GeSb2Se4 (space group R3m) was studied in r²SCAN+rVV10 (remark: doubtful: the gap is so narrow that the bands may be inverted), where its hole mass (harmonic mean over directions) equals 0.187 m_e.
Within PBE, cubic TaPb2BiO6 (space group #225) is found to have a formation energy of -1.59 eV/atom.